First-principles data

Task: estimate the BEEF-vdW result for zinc-blende gallium mononitride (+1% (110) biaxial strain).
Answer: calculated energy band gap 1.41 eV
Experimentally, unstrained GaN (zincblende, F-43m) has a band gap of 3.28 eV (0 K).